Computed values

| crystal | space group | theory | remark | volume [Å³/atom] |
|---|---|---|---|---|
| K2TaRuO6 | Fm-3m, cubic | PBEsol | not the ground state; doubtful: the cells may be in different spin or electronic states, so their differences needn't come from the stated change | 12.1 |
| tetragonal NiCuYP$_{2}$ | I-4m2 | PBEsol | - | 14.2 |
| cubic Pd$_{2}$NaH | Fd-3m | mBEEF | - | 15.6 |
| trigonal Al$_{2}$InNAs$_{2}$ | P3m1 | PBEsol | - | 20.1 |